First-principles data

* WTiO3 [C2/m]: LDA+U calculated E_gap 0.00 eV
* NiPtFeMo [I-4m2]: HSE12s calculated E_gap 0.00 eV
* melilite-type CuBa2Ge2O7(100) slab, 12.7 Å thick layer: HISS calculated E_gap 3.28 eV
* CoRh(001) slab [C2/m], 4.3 Å thick layer: r2SCAN meta-GGA calculated E_gap 0.00 eV
* Cd8SeSTe6 [Pm]: r2SCAN meta-GGA calculated E_gap 0.71 eV
* Rh5Pt4 [I4/mmm]: MS1 calculated E_gap 0.00 eV
* HfAsP(100) slab [P4/nmm], 3.6 Å thick layer: HSE06 hybrid DFT calculated E_gap 0.90 eV
* SnSeTe [P2_1/m]: vdW-DF3-opt2 calculated E_gap 0.00 eV
* AlPd6La2(10-10) slab [P-3m1], 14.9 Å thick layer: HSE12s calculated E_gap 0.00 eV
* Sc3SbSe2(010) slab [C2/c], 17.6 Å thick layer: vdW-DF3-opt1 calculated E_gap 0.00 eV
* Bi4CdMg3Na2Rb2 [Fmm2]: B1WC calculated E_gap 0.60 eV
* Sn3Au3Ca(110) slab [P2_1/m], 8.0 Å thick layer: HSE03 calculated E_gap 0.00 eV
* PtSbTe [P213], (001) surface, 9.8 Å film: r2SCAN+SOC calculated E_gap 0.00 eV
* MgPdAuZn [F-43m]: r2SCAN+SOC calculated E_gap 0.00 eV
* Zn2CaSr3, film with its surfaces parallel to the (110) planes, ca. 8 Å thick, outermost calcium exchanged for barium: WC calculated E_gap 0.00 eV
* Hg3Zn2Te5 [Imm2], (010) surface, 11.2 Å film: GGA-PBEsol calculated E_gap 0.82 eV
* SrO3 [Aea2], (100) surface, 14.7 Å film: GGA-PBEsol calculated E_gap 2.22 eV
* Al5Ni4Ru(100) slab [C2/m], 5.9 Å thick layer: HISS calculated E_gap 0.00 eV
* CdS [Cm]: MS0 calculated E_gap 1.68 eV; vs experimental value: CdS (P63mc): band gap 2.5 eV (298 K)
* CaCsSbBr6(11-20) slab [P312], 7.3 Å thick layer: HSE06 hybrid DFT calculated E_gap 3.83 eV
* Ge5Si(010) slab [P2_1/m], 8.0 Å layer with hydrogen surface passivation: r2SCAN meta-GGA calculated E_gap 1.46 eV
* Cr2W [I4/mmm]: SCAN+rVV10 calculated E_gap 0.00 eV
* Ti2HfC(100) slab [Cmmm], 4.6 Å thick layer: HSE06 hybrid DFT calculated E_gap 0.00 eV
* Cu2SiTe3(010) slab [Cc], 6.2 Å thick layer: HSE06 hybrid DFT calculated E_gap 0.00 eV
* KTe(11-20) slab [P6_3/mmc], 11.1 Å thick layer: HSE12 calculated E_gap 1.89 eV
* Co5Mn(101) slab [P4/mmm], 7.1 Å thick layer: HSE06 hybrid DFT calculated E_gap 0.00 eV
* Al2SbP [P-4m2]: B3LYP+SOC calculated E_gap 1.67 eV
* ScSbO4(001) slab [P2_1/c], 5.3 Å thick layer: HSE06 hybrid DFT calculated E_gap 3.97 eV
* ZrCd3 [Pm-3m]: HSE06 hybrid DFT calculated E_gap 0.00 eV
* PdMgSr(100) slab [Pnma], 7.5 Å thick layer: HSE06 hybrid DFT calculated E_gap 0.00 eV
* Cd3SeTe2(010) slab [Cc], 20.2 Å thick layer: HSE06 hybrid DFT calculated E_gap 1.74 eV
* V2S3 [R-3c]: HSE06 hybrid DFT calculated E_gap 0.00 eV